Calculated properties

monoclinic La4SiO8 in C2/m, no. 12 by r²SCAN -> first-shell ⟨d⟩ at the La site 2.473 angstrom